crystal  space group  case  functional  remark  formation energy from the elements [eV atom⁻¹]
K2AgAuO4  P-1, no. 2  -  DFT (PBEsol)  doubtful  -0.74
HfGe3O8  C2/m, no. 12  -  DFT-LDA  -  -2.50
Y3InN4  Pmmm  -  WC  -  -1.35
HfSnTeSSe2  -  isolated sheet  DFT (r2SCAN)  doubtful: it includes the strain energy of another functional's geometry  -0.86
ZrSSe  P3m1  sheet, 1 layer  SevenNet-l3i5 (machine-learned potential)  doubtful: it includes the strain energy of another functional's geometry  -1.42
ZrSn3Se8  P-3m1, no. 164  isolated sheet, 1 monolayer  r2SCAN+D3(BJ)  -  -0.59
NbSiC2  R3m  -  PET-OMAD-S (machine-learned potential)  -  0.11
Zr3WRu2Si3  Amm2, no. 38  -  PET-OMAD-S (machine-learned potential)  -  -0.87